Calculated properties

Calculations on a surface Pd atom (bonded to 9 Pd, and to Mo of the adsorbate; level with the adsorbate-free surface's top heavy atom; one of 2 alike) beside the adsorbed product of the step MoCl5 → MoCl4* + Cl* on pristine palladium (111) substrate (coverage 0.95 × 10¹⁴ cm⁻²) with RPBE ΔSCF on r2SCAN+rVV10 geometries (remark: its lab check passed, but had no case like this; may be in another magnetic state; the product may have lower forms) yield a core-level Pd 3d5/2 binding energy (from the Fermi level, calibrated to one measured line) of 334.79 eV and a core-level Pd 3d5/2 binding-energy shift (relative to the substrate's own line) of -0.29 eV.